- Nb2CSb (P63/mmc), wavelength: 633, thickness: 10: r2SCAN meta-GGA minimum principal-axis plasma energy ħω_p,min 4.40 eV, R at 633 nm 55 %, −Re(ε)/Im(ε) at a wavelength of 633 nm 0.07, lightness in CIE L*a*b* colour space 79, red–green coordinate a* 0.00, CIE b* 5
- Na2PbBi (Fm-3m): r²SCAN+rVV10 minimum principal-axis plasma energy ħω_p,min 7.18 eV, solar absorption efficiency of a flat surface 12 %, −Re(ε)/Im(ε) at a wavelength of 800 nm 2.12, principal plasma energy ratio ħω_p,mid/ħω_p,max 1
- cubic Ba2BiO6Tl (Fm-3m, no. 225), wavelength: 633, thickness: 200: DFT (PBEsol) minimum principal-axis plasma energy ħω_p,min 1.58 eV, R at 633 nm 18 %, −Re(ε)/Im(ε) at a wavelength of 633 nm 0.00, lightness in CIE L*a*b* colour space 49, red–green coordinate a* 0.00, CIE b* 0.00
- tetragonal Bi7Na8PdSb2 (P4/mmm, no. 123): r²SCAN+rVV10 minimum principal-axis plasma energy ħω_p,min 1.30 eV, solar absorption efficiency of a flat surface 31 %, −Re(ε)/Im(ε) at a wavelength of 633 nm 1.89, R at 633 nm 65 %, T_vis (daylight, 10 nm thick film) 57 %, difference in %R between polarizations (λ = 633 nm) 65 points
- rhombohedral Cu4KP2 (R-3m, no. 166), wavelength: 633, thickness: 10: r²SCAN+rVV10 minimum principal-axis plasma energy ħω_p,min 0.18 eV, optical transmission window width above the lowest-energy plasmon 0.07 eV, R at 633 nm 33 %, −Re(ε)/Im(ε) at a wavelength of 633 nm 0.00, lightness in CIE L*a*b* colour space 67, red–green coordinate a* -3
- tetragonal Au2Bi2Cs (I4/mmm, no. 139), wavelength: 1550, thickness: 10: DFT (PBE) minimum principal-axis plasma energy ħω_p,min 2.34 eV, R at 1550 nm 61 %, −Re(ε)/Im(ε) at a wavelength of 1550 nm 0.00, lightness in CIE L*a*b* colour space 74, red–green coordinate a* 11, CIE b* 5
- tetragonal BiCsPd5S2 (P4/mmm, no. 123), wavelength: 633, thickness: 10: r²SCAN+rVV10 minimum principal-axis plasma energy ħω_p,min 0.62 eV, R at 633 nm 36 %, −Re(ε)/Im(ε) at a wavelength of 633 nm 0.00, lightness in CIE L*a*b* colour space 71, red–green coordinate a* -2, CIE b* -7
- cubic NbOs2Sc (Fm-3m, no. 225), wavelength: 633, thickness: 10: r2SCAN meta-GGA minimum principal-axis plasma energy ħω_p,min 3.15 eV, R at 633 nm 53 %, −Re(ε)/Im(ε) at a wavelength of 633 nm 0.00, lightness in CIE L*a*b* colour space 81, red–green coordinate a* -4, CIE b* -1
- NaCl-type tin antimonide: r²SCAN+rVV10 minimum principal-axis plasma energy ħω_p,min 8.78 eV, solar absorption efficiency of a flat surface 16 %, −Re(ε)/Im(ε) at a wavelength of 633 nm 1.33, R at 633 nm 83 %, T_vis (daylight, 10 nm thick film) 13 %, difference in %R between polarizations (λ = 633 nm) 0 points
- CaZnGa (Imm2), wavelength: 633, thickness: 10: DFT (PBEsol) minimum principal-axis plasma energy ħω_p,min 3.71 eV, R at 633 nm 66 %, −Re(ε)/Im(ε) at a wavelength of 633 nm 0.40, lightness in CIE L*a*b* colour space 83, red–green coordinate a* 1, CIE b* 6
- orthorhombic Al3Li12Sn2Zn3 (Imm2, no. 44), wavelength: 800, thickness: 10: DFT (PBEsol) minimum principal-axis plasma energy ħω_p,min 3.34 eV, principal plasma energy ratio ħω_p,mid/ħω_p,max 0.99, optical transmission window width above the lowest-energy plasmon 0.00 eV, R at 800 nm 79 %, −Re(ε)/Im(ε) at a wavelength of 800 nm 2.22, lightness in CIE L*a*b* colour space 67
- BaPdAl (P4/nmm), wavelength: 633, thickness: 10: DFT (PBEsol) minimum principal-axis plasma energy ħω_p,min 1.93 eV, R at 633 nm 68 %, −Re(ε)/Im(ε) at a wavelength of 633 nm 0.74, lightness in CIE L*a*b* colour space 84, red–green coordinate a* 1, CIE b* 9
- cubic B12Pa (Fm-3m, no. 225), wavelength: 633, thickness: 10: r2SCAN meta-GGA minimum principal-axis plasma energy ħω_p,min 4.56 eV, R at 633 nm 31 %, −Re(ε)/Im(ε) at a wavelength of 633 nm 0.00, lightness in CIE L*a*b* colour space 65, red–green coordinate a* -3, CIE b* -6
- hexagonal ordered SrCd0.5Zn1.5 (P-6m2, no. 187), wavelength: 555, thickness: 10: DFT (PBEsol) minimum principal-axis plasma energy ħω_p,min 5.04 eV, principal plasma energy ratio ħω_p,mid/ħω_p,max 1, R at 555 nm 68 %, −Re(ε)/Im(ε) at a wavelength of 555 nm 1.38, lightness in CIE L*a*b* colour space 86, red–green coordinate a* -6
- orthorhombic LiO4Ti2 (Imm2, no. 44), wavelength: 633, thickness: 200: DFT (PBEsol) minimum principal-axis plasma energy ħω_p,min 0.76 eV, optical transmission window width above the lowest-energy plasmon 0.78 eV, R at 633 nm 30 %, −Re(ε)/Im(ε) at a wavelength of 633 nm 0.00, lightness in CIE L*a*b* colour space 45, red–green coordinate a* 22
- Li3Ge (P63/mmc): r2SCAN meta-GGA minimum principal-axis plasma energy ħω_p,min 3.56 eV, solar absorption efficiency of a flat surface 51 %, −Re(ε)/Im(ε) at a wavelength of 555 nm 0.00, R at 555 nm 27 %, T_vis (daylight, 10 nm thick film) 60 %, difference in %R between polarizations (λ = 555 nm) 6 points